When an iron atom occupying a silicon lattice site (FeSi) in beta-K2SO4-type Ba₂SiO₄ (substitution level 1/4) is calculated with r²SCAN, the ΔE_sub is 5.88 eV.
We ran DFT-LDA on a cadmium atom occupying a thallium lattice site (CdTl) in Li₅Tl₂ [R3̄m, #166] (substitution level 1/8) (remark: doubtful: it includes the strain energy of another functional's geometry) and found that its ΔE_sub is 0.33 eV.
We ran r²SCAN on Pt substituting for Rh in CuRh2Se4 [I41/amd] (1 in 8) and found that its ΔE_sub is 0.14 eV.
We ran HSE06+D3(BJ) on a phosphorus atom occupying a tellurium lattice site (PTe) (6-fold site) in hexagonal Sb₂Te (substitution level 1/12) (remark: doubtful: it includes the strain energy of another functional's geometry) and found that its ΔE_sub is 0.72 eV.
We ran HSE on a lead atom occupying an indium lattice site (PbIn) in InSn [P6̄m2, #187] (substitution level 1/18) and found that its ΔE_sub is 0.03 eV.
We ran HSE on a carbon atom occupying a nitrogen lattice site (CN) (site 2 of 3) in Ga₂AlN₃ [Cc, #9] (substitution level 1/24) and found that its ΔE_sub is 4.24 eV.
When a boron atom occupying a carbon lattice site (BC) (site 2 of 3) in Ti₄W₄C₅ [R3m, #160] (substitution level 1/10) is calculated with GGA-PBEsol, the ΔE_sub is 0.42 eV.
When a rhodium atom occupying a rhenium lattice site (RhRe) in ReSTe [F4̄3m, #216] (substitution level 1/16) is calculated with SCAN (remark: doubtful: it includes the strain energy of another functional's geometry), the ΔE_sub is 0.49 eV.